First-principles data

1. amorphous In-Zn-O with In:Zn = 1:2, Zn atom (bonded to 4 O; 2.87 Å from the defect) at interstitial H (charge +1; as a hydroxyl; nearest metals Zn at 2.2 Å, In at 2.5 Å, In at 2.7 Å, Zn at 2.8 Å and Zn at 2.9 Å): r2SCAN meta-GGA (remark: such values missed their lab check; a learned potential made the glass) ⁶⁷Zn quadrupolar coupling constant C_Q 21.3 MHz, asymmetry η_Q of the quadrupole coupling tensor 0.65
2. Al4Sb3As in P-43m, point defect Pt_i, an ordered alloy: DD-RSH-CAM d_NN(Pt–Al) at q = +1 2.49 Å, d_NN(Pt–Al) at q = 0 2.49 Å
3. clean (0001)-oriented α-Al2O3 slab, reaction AlCl3* + DME(g) → AlCl3(DME)* (DME = 1,2-dimethoxyethane) at a top Al atom (originally bonded to 3 O), 1.37 nm² cell: rev-vdW-DF2//r²SCAN+rVV10 (remark: not checked against measurements; a state may be metastable) reaction energy for uptake of the ligand 0.71 eV
4. baddeleyite (ZrO2), point defect Mg_Zr, net spin 2 μB at charge +2 and 1 μB at charge +1: HSE06 hybrid DFT (remark: the same atoms are lower as another defect; such energies were too low in their lab check) E_em^vert (e⁻ capture, initial q = +2) 3.76 eV
5. substrate-free GeO2 film (tetragonal rutile, P42/mnm) with (001) orientation and 10 layers of cations, 2×2 cell, with 8 H2O taken up on each face per 78 Å² cell: r²SCAN+rVV10 (remark: not checked against measurements) bond length averaged over cation layer 1 as counted from each of the two surfaces 1.883 Å, bond length averaged over cation layer 2 as counted from each of the two surfaces 1.888 Å, bond length averaged over cation layer 3 as counted from each of the two surfaces 1.889 Å, bond length averaged over cation layer 4 as counted from each of the two surfaces 1.887 Å, bond length averaged over cation layer 5 as counted from each of the two surfaces 1.887 Å
6. gas-phase protolysis Pt(acac)2 + (CH3)3CNH2 → Pt((CH3)3CNH)(acac) + Hacac, Hacac: acetylacetone (enol), acac: acetylacetonate: ωB97M-V//ωB97X-D3(BJ) (remark: this method missed its lab check on activation energies; the saddle lies below the separated products) 298 K activation enthalpy for the singlet channel measured from the separated-reactant asymptote 80.5 kJ mol⁻¹
7. acetylacetone (enol) adsorbed on Ge(111), with one Cl on each top Ge atom, coverage 0.80 per nm², intact: r²SCAN+rVV10 d_min(O_ads···Cl_surf), nonbonded 3.11 Å
8. regular Si-Si bond with added H and Cl near the interface of Si4O5N2 on Si(001), 1.0 Å into the Si from interface 1: r2SCAN meta-GGA (remark: one site in one model; the defect moves or rebonds away from this site; not checked against measurements) energy to remove the bound H and Cl as free atoms at constant charge 0 4.96 eV, binding energy (positive if bound) relative to a free H atom and a free Cl atom (Fermi level at the VBM of Si) 4.96 eV, binding energy (positive if bound) relative to a free H atom and a free Cl atom (Fermi level at mid-gap of Si) 4.96 eV, binding energy (positive if bound) relative to a free H atom and a free Cl atom (Fermi level at the CBM of Si) 4.96 eV
9. C2H4* → 2 CH2* on Al-terminated Ni2Al3(10-11): optB88-vdW//rev-vdW-DF2 (remark: not checked against measurements) reaction energy for separately adsorbed reactants and products -0.29 eV
10. the reaction Ti(CH3CH(CH2)CH3)CpCl2* → TiCpCl2* + CH3CH(CH2)CH3* on Al-terminated γ-TiAl(110): rev-vdW-DF2 (remark: a lower path, on which other bonds change too, may exist) Ti-C bond length in the transition state (breaking bond) 4.13 Å, modulus of the imaginary harmonic frequency of the transition structure on a rigid slab 41 1/cm, net Bader charge of the adsorbate at the transition state -1.59 e, change in forward activation energy on including zero-point energy -0.03 eV
11. bare amorphous HfO2, O atom (in C2H5O; bonded to C, and to Hf of the surface; accepting an H bond from O) of reacted EtOH (split into C2H5O (on Hf) and H (on O)), coverage 0.84 per nm²: r²SCAN ΔSCF on r²SCAN+rVV10 geometries (remark: its lab check passed, but had no case like this; one small patch, and a learned potential made the glass; other products may be lower) O 1s core-level binding energy (CLBE, from the surface's pre-adsorption vacuum level, aligned to one measured peak) 536.39 eV, O 1s CLS relative to the substrate component 0.79 eV, O 1s initial-state shift vs. the substrate line 0.08 eV, O 1s final-state shift vs. the substrate line 0.71 eV
12. amorphous Ga-Zn-O with Ga:Zn = 5:1, O atom (bonded to 3 Ga; 2.37 Å from the defect) at interstitial H (charge -1; as H on metal; nearest metals Ga at 1.5 Å, Ga at 2.4 Å, Ga at 2.6 Å, Ga at 3.0 Å and Ga at 3.1 Å): r2SCAN meta-GGA (remark: such values missed their lab check; a learned potential made the glass; usually not the lowest form at this charge) C_Q (e²qQ/h) of ¹⁷O 6.12 MHz, asymmetry η_Q of the quadrupole coupling tensor 0.40
13. tungstenite (WS2) in P6_3/mmc, point defect Cl_S, net spin 0 μB at charge +1 and 1 μB at charge 0: HISS (remark: the carrier changes its orbital on the way; such barriers missed their lab check, and real ones can be far lower) classical hole-capture energy barrier from the crossing of the configuration-coordinate curves, initial charge 0 0.25 eV
14. wurtzite AlN in P6_3mc, point defect Ir_Al, charge 0, spin 1, about C3v symmetry, nucleus: N with 3 Al at 1.85 to 1.88 Å and 1 Ir at 2.07 Å, 2.07 Å from the atom with the most spin, mean of 3 alike: r²SCAN on HSE06 geometries quadrupolar coupling constant C_Q for nitrogen-14 1.97 MHz, net spin within the atom's Voronoi cell 0.180 electrons
15. O vacancy near the interface of Hf0.5Zr0.5O2/SiO2 on the Si(001) substrate, 1.3 Å into the amorphous SiO2 from interface 4, the lower (001) face of Si against SiO2, at a site bonded to 2 Si: HSE06 hybrid DFT (remark: one site in one model; shallow levels aren't counted) Fermi-level-independent charge state within the band gap of Si 0.00 e
16. reaction Rh(CH2CHCHCH2)(Cp)* → Rh(CH2CHCCH2)(Cp)* + H* on Rh(111) precovered with 5.7 NH per nm², 1.57 nm² cell: optB88-vdW//rev-vdW-DF2 (remark: the same calculation in rev-vdW-DF2 missed its lab check on clean surfaces' barriers; an adsorbate's ring lies on the surface, and has nearly left its metal; an adsorbed state may be short-lived) activation barrier relative to the adsorbed reactant 1.38 eV
17. amorphous Si2N2O with 1.7 NH2, 3.4 OH and 3.4 NH per nm², C atom (in C5HF6O2, which has no bond to the surface; bonded to 3 F and C; one of 2 alike) of reacted hexafluoroacetylacetone (enol) (split into C5HF6O2 (with no bond to the surface) and H (on N)), coverage 0.85 per nm²: r²SCAN ΔSCF on r²SCAN+rVV10 geometries (remark: not checked against measurements; one small patch, and a learned potential made the glass; the surface is metastable, as it has a lower form; other products may be lower) C 1s BE shift relative to the free Hhfac molecule (C bonded to 3 F and C), 2-atom average -2.41 eV, initial-state part of the C 1s shift (relative to C bonded to 3 F and C in gaseous Hhfac, a mean over 2 such atoms) -1.46 eV, final-state (screening) part of the C 1s shift (relative to C bonded to 3 F and C in gaseous Hhfac, a mean over 2 such atoms) -0.95 eV
18. gaseous Mg2(C8H11N2)2(tBu)2 (C8H11N2 has SMILES CC(C)N=Cc1ccc[n-]1), from the crystal with space group P-1, 1 formula unit per primitive cell: rev-vdW-DF2 μ 0.00 D, lowest harmonic vibrational wavenumber 20 1/cm, mean Mg-N bond length 2.173 Å, mean Mg-C bond length 2.137 Å, mean bridged Mg–Mg separation 2.995 Å
19. diffusion of the pair of substitutional O and a vacancy on N sites along the Σ13 (510)[001] symmetric tilt grain boundary in rock-salt TiN: RPBE (remark: not checked against measurements) migration energy along [001] 2.23 eV, migration energy along [1-50] 3.03 eV, lowest activation energy for migration along the boundary minus that in the bulk -0.78 eV, migration barrier in the easiest direction minus the bulk's, plus the segregation energy -1.18 eV
20. amorphous SiO2 with a free OH surface concentration of 1.4 × 10¹⁴ cm⁻², one impact of a neutral 25 eV Ne atom, incident along the normal, on a line that passes 0.34 Å from O 0.6 Å below the top and 1.46 Å from Si 1.2 Å below the top, slab at 0 K, depths below the host's highest atom, negative above it: r²SCAN molecular dynamics (remark: one trajectory, not a mean; a learned potential made the glass) distance from the projectile to the nearest atom at 0.8 fs 2.83 Å, distance from the projectile to the nearest atom at 5.1 fs 2.19 Å, distance from the projectile to the nearest atom at 9.4 fs 1.58 Å, distance from the projectile to the nearest atom at 13.6 fs 1.34 Å, distance from the projectile to the nearest atom at 16.9 fs 1.62 Å, distance from the projectile to the nearest atom at 29.6 fs 2.18 Å
21. HfZrO4 in Pc, Si on Hf's site next to a vacancy of O, polar orthorhombic phase, Hf and Zr in alternate (001) planes, charge -1, spin 1/2, on the O site with 2 Hf and 1 Zr at a mean 2.11 Å, about C1 symmetry, nucleus: O with 1 Si at 1.72 Å and 2 Zr at 2.09 to 2.22 Å, 1.72 Å from the atom with the most spin: r²SCAN on HSE06 geometries nuclear quadrupole coupling constant of ¹⁷O -3.42 MHz, net spin within the atom's Voronoi cell 0.043 electrons
22. vacant O site near the boundary between Al2O3 and Al0.25Ga0.75N(0001), 0.8 Å into the amorphous Al2O3 from interface 1, the Ga face, (0001), of Al0.25Ga0.75N against Al2O3, at a site bonded to 2 Al + 1 Ga: HSE06 hybrid DFT (remark: one site in one model; a metastable level; this method missed its lab check) ε(+1/0) − E_VBM, Al0.25Ga0.75N 2.04 eV, thermodynamic transition level (+1/0), energy below the conduction band edge of Al0.25Ga0.75N 1.67 eV, thermodynamic charge-state transition energy (+1/0) measured from the valence band top of amorphous Al2O3 2.34 eV, separation between the amorphous Al2O3 conduction-band edge and the +1/0 trap level, E_C − E_t 3.10 eV
23. protolytic elimination of HBr from TaBr5 + CH3SH to form Ta(CH3S)Br4 in the gas phase: ωB97X-D3(BJ) Δ‡S at 298 K and 1 bar (singlet PES, referenced to separated reactants) -167.2 J/(mol K), ΔZPE‡ (singlet, relative to separated reactants) -3.0 kJ mol⁻¹
24. Si2H6 bound to hydroxylated bixbyite-phase In2O3(111), areal density of bridging OH 3.4/nm², coverage 0.56 per nm², intact: r²SCAN+rVV10 (remark: not checked against measurements; at best metastable, as a reacted form is lower in r2SCAN+rVV10; a bond of the surface opens) E_ad (negative values indicate attraction to the surface) -0.79 eV
25. amorphous In-Zn-O with In:Zn = 1:1, H on metal at an O vacancy holding two H (charge +2): HSE06 on r²SCAN geometries (remark: such values missed their lab check, which had only other elements; a learned potential made the glass; some sites aren't minima in HSE06; some sites include a lasting rearrangement of the glass) average absolute value of C_Q(²H) across 7 sites 0.047 MHz, ²H C_Q magnitude (min. of 7 sites) 0.038 MHz, ²H nuclear quadrupole coupling constant C_Q (absolute value, maximum over 7 sites) 0.061 MHz, variability (1 SD) in the magnitude of the ²H QCC (C_Q) across 7 sites 0.008 MHz
26. O-doped SiGe (F-43m, 6.25% of Si sites substituted, 1.5×10²¹ cm⁻³), ordered alloy, periodic array of neutral dopants, at the undoped r2SCAN lattice, site symmetry mm2, no spin-orbit coupling: TASK on r²SCAN geometries (remark: not checked against measurements; the host is distorted throughout the cell; another form is close in energy, and other methods may prefer it) energy of the L valley above the CBM (undoped) 0.541 eV
27. gas-phase reaction Hf(SiMe3)(OMe)3 → Hf(OMe)3 + SiMe3: a collision-limit estimate on ωB97M-V//PBE0-D3(BJ) (remark: not checked against measurements) log10 of the upper limit to the high-pressure-limit rate constant (s⁻¹) at 200 °C -10.5, log10 of the upper limit to the high-pressure-limit rate constant (s⁻¹) at 300 °C -5.2, log10 of the upper limit to the high-pressure-limit rate constant (s⁻¹) at 400 °C -1.5
28. transition state of the gas-phase protolysis Mo(CH2CHCH2)Cp(CO)2 + (CH3)2NNH2 → Mo(CH3N(CH3)NH)Cp(CO)2 + CH3CHCH2, singlet path: ωB97X-D3(BJ) length of the forming H–C bond 1.32 Å, MBO of the forming H–C bond 0.66
29. wurtzite ZnO, point defect Se_O, neutral: PBEsol (partly with r²SCAN force constants) + T-matrix (remark: not checked against measurements) lowest phonon resonance frequency (sharp or broad resonance) in the scattering phase shifts 2.1 THz
30. reaction Mo((CH3)3CN)2(N(CH3)2)2* → Mo(CH3C(CH2)(CH3)N)((CH3)3CN)(N(CH3)2)2* + H* on Mo(321) precovered with 3.0 N(CH3)2 per nm², 1.67 nm² cell: harmonic transition-state theory on RPBE//rev-vdW-DF2 (remark: any barrier to entering the layer is left out; may be too fast, as any rise to the separated fragments isn't counted) log₁₀ of the reaction probability per gas-surface collision at 300 °C, without blocking by the layer -68.6
31. Ta(NtBu)(NEt2)3 adsorbed on a free monolayer of WSe2, coverage 0.66 per nm², intact: r²SCAN+rVV10 d_min(H_ads···Se_surf), nonbonded 2.80 Å, largest Ta-N bond length change upon adsorption -0.011 Å
32. reaction of H2O2 with Ge(OH)3(NHGeH3) in water to give Ge(OH)3(OOH) and GeH3(NH2), undissociated molecules at 1 mol/L in pure water, no explicit solvent: ωB97M-V/SMD//B3LYP-D4 (remark: checked against only a few measurements) free energy of reaction ΔG_r (T = 25 °C) 6.8 kJ mol⁻¹, reaction electronic energy 9.0 kJ mol⁻¹